Calculated properties

MgIn2Se4 (magnesium indium selenide) (I-42m) | r2SCAN+rVV10 shifted to the HSE06 gap | RI (long-wavelength limit): 2.47 | electronic dielectric constant: 6.09 | refractive index at 589 nm: 2.75 | Δn(λ → ∞): 0.030 | birefringence Δn at 589 nm: 0.012 | optical absorption edge at 1 μm⁻¹ (direct transitions only): 2.04 eV
ZrVMn (Amm2) | r2SCAN meta-GGA | worst-axis resistivity scaling figure of merit ρ_0 × λ: 38.1 ×10⁻¹⁶ Ω m²
YPdBC (P4/nmm) | r2SCAN meta-GGA | calculated band gap: 0.00 eV
Hf4MoZn3 intermetallic (P4/mmm) | r2SCAN meta-GGA | interband ε_2 averaged over 800–2500 nm: 32
CrPaZrO6 (chromium protactinium zirconium oxide) (P-31c) | r2SCAN+U | formation energy from the elements: -3.18 eV/atom
Ta3B2As (P63/mmc) | r2SCAN meta-GGA | spectral reflectance R(λ) at 450 nm: 49 % | spectral reflectance R(λ) at 550 nm: 49 % | spectral reflectance R(λ) at 633 nm: 52 % | spectral reflectance R(λ) at 650 nm: 52 %
CrV16O41 (chromium vanadium oxide) (Pmm2) | r2SCAN+U+rVV10 | m_e* (DOS): 3.8 m_e | effective conduction band density of states (300 K): 1.9e+20 cm⁻³ | energy of the next same-spin conduction band above the lowest conduction band: 0.02 eV | absolute energy difference between the majority- and minority-spin conduction band edges: 0.05 eV | m_h: 13 m_e | hole DOS effective mass: 4.0 m_e
CuIn3Ga3Ge2 (copper indium gallium germanide) (P-62m) | r2SCAN meta-GGA | interband imaginary permittivity ε″ at 3 eV: 10 | interband imaginary permittivity ε″ at 5 eV: 2.8
MgMnHfS4 (magnesium manganese hafnium sulfide) (Imma) | r2SCAN meta-GGA | Mn 3d electron count per atom (filled states): 5.3 | manganese 3d band centre (filled states only, valence band top at zero): -2.89 eV | Hf 5d electron count per atom (filled states): 2.5 | S 3p electron count per atom (filled states): 5.0 | sulfur 3p band centre (filled states only, valence band top at zero): -3.39 eV
BaBeUS4 (barium beryllium uranium sulfide) (P21/m) | r2SCAN shifted to the HSE06 gap | calculated excess of the optical onset over the energy gap: 0.09 eV | optical absorption edge at 10 μm⁻¹ (direct transitions only): 3.07 eV | direct-transition absorption coefficient α(589 nm): 2.4 per μm | η_max of an ideal 0.5 μm thick solar cell (direct transitions only): 20.9 %
NaLiFeI5 (sodium lithium iron iodide) (C2/c) | r2SCAN+U+rVV10 | magnetization M: 0.00 μB per atom
CaY intermetallic (P-3m1) | r2SCAN meta-GGA | formation energy from the elements: 0.04 eV/atom